DFT results

Mo3WSe12 (P4) | DFT (PBE) (remark: doubtful: it includes the strain energy of another functional's geometry) | WSe3–MoSe3 mixing energy (P4/ncc endmembers as reference) -0.039 meV atom⁻¹